CaW₂B₆ (Immm) by r²SCAN -> resistivity–mean free path product along the worst axis 15.5 ×10⁻¹⁶ Ω m²
LaYPd4Sn2 (R-3m) by r²SCAN -> resistivity–mean free path product along the worst axis 17.1 ×10⁻¹⁶ Ω m²
CsRb₃K₂Sb₂ (P3m1) by r²SCAN+rVV10 -> electron density-of-states effective mass 0.18 m0, effective conduction band density of states (300 K) 1.9e+18 cm⁻³, energy distance from the lowest conduction band to the next 1.87 eV, hole eff. mass 3.0 m0, hole DOS effective mass 6.8 m0, valence band effective density of states N_v at 300 K 4.4e+20 cm⁻³
Y₃MgAgAu₂Al₂ (Amm2) by r²SCAN -> real part ε_1 of the complex permittivity for 633 nm light -2.1, absorptive part ε_2 of the complex permittivity for 633 nm light 20